Computed values

With hybrid DFT (HSE06), we obtain for Vac_Ge–Vac_Si in zincblende Si0.5Ge0.5 (ordered phase of the alloy, minimum-energy defect configuration at each q) (remark: the spin is unsure; a charge isn't stable at this strain; not checked against measurements) a formation energy shift for q = -2 at EF = EV under -2% in-plane biaxial strain on (001), energetically preferred orientation of -709 meV.
With hybrid DFT (HSE06), we obtain for a Pt_i center in Si (elemental silicon) (charge-state-specific ground-state geometry) (remark: a charge isn't stable at this strain) a formation energy shift for q = +1 at EF = EV under -2% in-plane biaxial strain on (001), energetically preferred orientation of 253 meV, a formation energy shift for q = +1 at EF = EV under +2% in-plane biaxial strain on (001), energetically preferred orientation of -106 meV and a change in defect formation energy at -1% strain under uniaxial stress along [110] for charge state +1, most favorable orientation, Fermi level at the VBM of 91 meV.